Computed values

Al5 Rh2 [P63/mmc] by PBEsol+DMFT at 600 K with a fixed double counting, paramagnetic -> paramagnet's gap by DMFT 0.0 eV, mass enhancement by DMFT 1.03, electronic heat capacity coefficient γ by DMFT, per formula unit 1.5 mJ/(mol K²), largest instantaneous local moment along one axis by DMFT 1.12 μB, paramagnet's largest lasting local moment along one axis by DMFT 0.00 μB
Al1 Fe1 H6 Li1(0001) slab [P63], no spin by r²SCAN (remark: may be polar) -> surface energy 0.70 J/m²
Li3 O8 V5 [R-3m] by HSE -> formation energy -2.56 eV per atom
B6 Hf1 Ta2 [P6/mmm] by r²SCAN -> bulk modulus 296 GPa
Rb2AgVS4 [Fddd] by r2SCAN+rVV10 -> shear modulus 10 GPa, Young's modulus 25 GPa
β-Sr2CrO4 by r2SCAN+U -> density 4.70 g/cm³, energy above competing phases -13 meV/atom
N5 Zr8 [R-3m] by derived from r2SCAN and from the RPA on formation and cohesion (on r2SCAN's orbitals) -> disagreement between the RPA's formation energy and the functional's 0.075 eV per atom
Al1 Ni1 Se7 Y3 [P63] by r²SCAN -> formation energy -1.62 eV per atom